Within RPBE, ZnGaAl [R-3m] (remark: doubtful: it includes the strain energy of another functional's geometry) is found to have an E_form of 0.15 eV/atom.
Within GGA-PBE, ordered Cd₀.₅Zn₀.₅SiO₃ [C2/c, No. 15] (remark: doubtful: it includes the strain energy of another functional's geometry) is found to have an E_form of -2.08 eV/atom.
In experiments on CrN (Fm-3m), the formation enthalpy is -0.6379 eV/atom (298 K). CrN [P6₃mc, No. 186] was studied in r²SCAN (remark: doubtful: it includes the strain energy of another functional's geometry), where its E_form equals -0.50 eV/atom.
Within GGA-PBEsol, Ni5Co4Pd [P4/m] is found to have an E_form of 0.11 eV/atom.